Calculated properties

the gas-phase dissociative ionization e⁻ + GeMe2(vinyl) → GeMe2⁺ + C2H3 + 2 e⁻ | B2GP-PLYP-D3(BJ)//ωB97X-D3(BJ) (remark: not checked against measurements) | thermochemical onset at 0 K: 10.31 eV
gas-phase ion-pair formation e⁻ + TiCl4(SMe2) → TiCl4⁻ + Me2S⁺ + e⁻ | PBE0-D3(BJ)//ωB97X-D3(BJ) (remark: not checked against measurements) | thermochemical onset at 0 K: 6.18 eV
pair of neutral S and Y atoms in vacuum, lowest electronic state found, head-on collision, by centre-of-mass energy | scalar-relativistic r2SCAN (remark: not checked against measurements) | r_min at 1 eV: 1.718 angstrom | r_min at 3 eV: 1.665 angstrom | r_min at 10 eV: 1.533 angstrom | r_min at 30 eV: 1.321 angstrom | r_min at 100 eV: 1.041 angstrom | r_min at 300 eV: 0.782 angstrom
cubic molybdenum (Im-3m), in tension along [100], other stresses relaxed | DFT-r2SCAN | true axial stress σt under 15% tensile strain: 30.6 GPa
the gas-phase reaction Co(EtCp)2 → Co + [CH3][CH2][C]1[CH][CH][CH]([CH]2[CH][CH][CH][C]2[CH2][CH3])[CH]1 | PBE0-D3(BJ) (remark: a ground state's spin is unsure; a bond opens before this saddle, over an unknown barrier) | ν‡ (magnitude of the imaginary frequency): 491 cm^-1 | shortest Co-C distance in the transition state (breaking bond): 2.265 Å | longest Co-C distance in the transition state (breaking bond): 2.576 Å | C–C separation in the transition state for the incipient bond: 1.953 angstrom
Si-C cleavage by OH⁻(aq) in Si(CH2SiH3)(OH)2-CH2SiH3 (cluster model for SiC or SiCO), 3 further explicit waters, etchant at 1 mol/L, associative path | PBE0-D3(BJ)/SMD//B3LYP-D4 (remark: this method missed its lab check; the change with temperature is unreliable) | lg(k/s⁻¹) per bond from Eyring theory at 80 °C and c(etchant) = 1 mol/L: -4.7
β-gallium sesquioxide, B incorporated on the Ga sublattice, on the 4i site with 4 O neighbours at a mean 1.85 Å | r2SCAN with HSE06 band edges + a polaron self-interaction correction (remark: such peaks were too low in GaN) | PL band maximum ħω_max for radiative capture of a CBM electron in charge state +1: 1.71 eV
low-density amorphous structure of InGaZnO4 at 4.75 grams per cubic centimetre, O atom (of a hydroxyl; neighbours Zn at 2.03 Å (which has 4 O), Zn at 2.09 Å (4 O), In at 2.15 Å (5 O); H at 0.980 Å; 0.98 Å from the defect) at interstitial H (charge +1; as a hydroxyl; nearest metals Zn at 2.4 Å, In at 2.5 Å, Zn at 2.8 Å, Zn at 2.9 Å and Ga at 3.2 Å), 1 eV broadening, energy scale calibrated to ZnO's measured peak | r2SCAN with a full core hole (remark: such values missed their lab check; a learned potential made the glass; includes a lasting rearrangement of the glass) | oxygen K-edge XAS onset (0.25 Mb cross-section threshold): 533.59 eV | O K-edge XAS centroid (528–548 eV): 539.60 eV | position of the 1st of 2 absorption peaks at the O K edge: 535.9 eV | O K-edge absorption peak energy (2nd of 2 peaks): 538.5 eV